Calculated properties

cubic Y2O3 (Ia-3), vacancy of Y, charge -2, spin 1/2, on the Y site with 6 O at a mean 2.28 Å, about C1 symmetry, nucleus: Y with 6 O at 2.11 to 2.41 Å, 2.41 Å from the atom with the most spin
functional: DD-PBE0 on HSE06 geometries
remark: this charge is never the stable one; the isotropic part lacks core polarization
isotropic part of the ⁸⁹Y hyperfine tensor: 5.14 MHz
A_dip(⁸⁹Y) (A∥ = A_iso + 2A_dip): -0.68 MHz